Simulation summary

SrAgVTe3 in P2_1/m, no. 11
functional: MACE-MPA-0 (machine-learned potential)
V/N: 28.3 Å^3/atom

Hf2TaMoSi2 in Pmn2_1, no. 31
functional: PET-OMAD-S (machine-learned potential)
V/N: 16.7 Å^3/atom

Co2PtNi9 in P-3m1, no. 164
functional: r2SCAN
V/N: 11.1 Å^3/atom

MgSc2SnO6 in P-3m1, no. 164
functional: HSE06
V/N: 12.3 Å^3/atom

PtAu in P4/mmm, no. 123
functional: WC
V/N: 16.2 Å^3/atom

Al2InAs3 in Cmc2_1, no. 36
functional: r2SCAN
V/N: 24.5 Å^3/atom

RhTeCl in C2/m
functional: MACE-MPA-0+D3(BJ) (machine-learned potential)
V/N: 22.8 Å^3/atom

MoGa2SbO8 in Cmmm, no. 65
functional: r2SCAN
remark: not the ground state
V/N: 10.7 Å^3/atom